| Crystal | Symmetry | System | Method | Remark | Calculated decrease in band gap [eV] | ΔE_v relative to the perfect crystal [eV] | ΔE_c relative to the perfect crystal (positive = higher in energy) [eV] |
|---|---|---|---|---|---|---|---|
| SiC | P6_3mc | (5,1) DSSF on (0001), 6H stacking, Zhdanov indices ordered towards the Si face, with a fault periodicity of 45 Å | TASK on r²SCAN geometries | not checked against measurements; a shift away from the gap comes only from the repetition | 0.369 | -0.007 | -0.376 |